RbNb$_{3}$Mo$_{2}$O$_{14}$(100) slab (Imm2, #44) | r2SCAN | ionization potential (IP): 6.27 eV
Na$_{2}$Tl$_{5}$Ag$_{3}$Mg$_{2}$Hg$_{2}$S$_{14}$(10$\bar{2}$) slab (P2$_{1}$, #4) | r2SCAN | ionization potential (IP): 5.63 eV
ZnNiSi2O6 (C2/c), (110) surface | r2SCAN+U | ionization potential (IP): 7.48 eV
BeV2O4 (P21/c), (111) surface | r2SCAN+U | ionization potential (IP): 4.60 eV
Na$_{2}$Fe$_{3}$O$_{6}$(10$\bar{1}$) slab (C2/m, #12) | r2SCAN+U+rVV10 | ionization potential (IP): 4.85 eV
Sr$_{2}$PI(0001) slab (R$\bar{3}$m, #166) | r2SCAN | ionization potential (IP): 4.93 eV
Pa$_{2}$GeO$_{6}$(001) slab (P$\bar{1}$, #2) | r2SCAN+rVV10 | ionization potential (IP): 5.76 eV
LaPaO$_{4}$(01$\bar{1}$2) slab (R$\bar{3}$m, #166) | PBEsol | ionization potential (IP): 6.05 eV